Simulation summary

With GGA-PBE, we obtain for Heusler SnMnNi2 a μ_spin(Ni) of 0.24 μB and a μ_spin(Mn) of 3.54 μB. With r²SCAN, we obtain for NiSO4 in Cmcm, no. 63 a μ_spin(Ni) of 1.69 μB. In experiments on it, the ordered moment is 2.1 μB (CrVO4 type, for Ni, neutron diffraction). With r2SCANh, we obtain for NiBa3Sb2O9 in P63mc, no. 186 a μ_spin(Ni) of 1.68 μB. With rev-vdW-DF2, we obtain for Heusler Ni2TiGa in Fm-3m a μ_spin(Ni) of 0.00 μB and a μ_spin(Ti) of 0.00 μB.